DFT results

Crystal, Symmetry, Theory, Maximum local spin moment [μ_B]
La3NiO6, Cmc21, PBE+U, 2.030